Simulation summary

## triclinic NbS$_2$Br$_2$ in P$\bar{1}$
r2SCAN+rVV10 results
elastic constant C$_{45}$: 0.0 GPa
elastic constant C$_{46}$: -0.7 GPa
elastic constant C$_{56}$: 0.4 GPa